S vacancy with added O near the interface of amorphous HfO2 on monolayer MoS2, 1.5 Å from interface 1 in monolayer MoS2
functional: r²SCAN+rVV10
remark: one site in one model; not checked against measurements
binding energy E_b referenced to an isolated O atom, positive for a bound state, with the defect charge unchanged at 0: 7.14 eV
passivation energy relative to a free O atom (positive for binding), E_F at the valence-band edge of monolayer MoS2: 7.14 eV
passivation energy relative to a free O atom (positive for binding), mid-gap Fermi level of monolayer MoS2: 7.14 eV